Simulation summary

Formula, Symmetry, Theory, Result
monoclinic Bi₂YSbTe₆, P2₁/c, r2SCAN+rVV10, volumetric mass density 6.67 g cm⁻³; energy relative to competing phases 11 meV atom⁻¹; energy of cohesion 3.30 eV atom⁻¹
tetragonal Zn₂Cu₃O₅, I4/mmm, r2SCAN, volumetric mass density 6.70 g cm⁻³; energy relative to competing phases 160 meV atom⁻¹; energy of cohesion 3.84 eV atom⁻¹; density of states at the Fermi level 0.20 per eV per atom
monoclinic Pd₅As₃, P2₁/m, r2SCAN+rVV10, volumetric mass density 9.72 g cm⁻³; energy relative to competing phases -1 meV atom⁻¹; energy of cohesion 4.31 eV atom⁻¹; density of states at the Fermi level 0.37 per eV per atom
hexagonal V₃TiN₄, P6₃/mmc, r2SCAN, volumetric mass density 6.09 g cm⁻³; energy relative to competing phases 80 meV atom⁻¹; energy of cohesion 6.15 eV atom⁻¹; density of states at the Fermi level 0.35 per eV per atom